Formula	Symmetry	System	Method	Remark	E − E_rocksalt [meV per atom]
LuS	P6_3/mmc, hexagonal	-	DFT (PBEsol)	doubtful	104.9
HfN	P6_3mc, hexagonal	-	r²SCAN+SOC	doubtful: it includes the strain energy of another functional's geometry	469.9
LuSe	P6_3/mmc, hexagonal	-	DFT (r2SCAN)	doubtful: it includes the strain energy of another functional's geometry	42.66
AlN	-	-	DFT (LDA)	doubtful: it includes the strain energy of another functional's geometry	-97.45
CsCl-type AgBr	Pm-3m	-	GFN1-xTB (tight binding)	-	121.3
h-MgO	-	-	rSCAN	-	61.92
zinc blende LiF	-	-	DFT (LDA)	-	68.03
wurtzite InSb	-	optimized starting from the Cmc2_1 phase	DFT (r2SCAN)	-	-187.1
RbF	Pm-3m	-	AM05	doubtful: it includes the strain energy of another functional's geometry	99.15
NaCl	P6_3/mmc, hexagonal	-	DFT (PBE)	-	58.71
GeTe	P6_3mc, hexagonal	-	DFT (LDA)	-	194.1
ScN	P-6m2, hexagonal	-	SevenNet-l3i5 (machine-learned potential)	-	483.6
BaS	P6_3/mmc, hexagonal	optimized from the NiAs prototype	PBE+D3(BJ)	doubtful: it includes the strain energy of another functional's geometry	116.3
wurtzite AlSb	P63mc	started as wurtzite	DFT (PBEsol)	-	-148.6
HfC	P-6m2, hexagonal	-	DFT (PBE)	-	785.5
LiCl	F-43m	-	WC	doubtful: it includes the strain energy of another functional's geometry	22.85
rhombohedral GeSe	-	-	DFT (LDA)	-	-4.94
zinc blende NbN	-	-	DFT (PBE)	doubtful: it includes the strain energy of another functional's geometry	241.8
orthorhombic GeS	Pnma	-	DFT (r2SCAN)	doubtful: it includes the strain energy of another functional's geometry	-109.8
ScAs	P6_3/mmc, hexagonal	starting from the wurtzite structure	MACE-MPA-0 (machine-learned potential)	-	212.7
NbC	P6_3/mmc, hexagonal	-	SCAN	doubtful: it includes the strain energy of another functional's geometry	109.4
NiAs-type MgSe	P6_3/mmc, hexagonal	-	DFT (PBE)	-	6.45
PbSe	F-43m, cubic	-	LDA (VWN)	doubtful: it includes the strain energy of another functional's geometry	301.6
GeSb	P6_3/mmc, hexagonal	-	DFT (PBE)	doubtful	28.09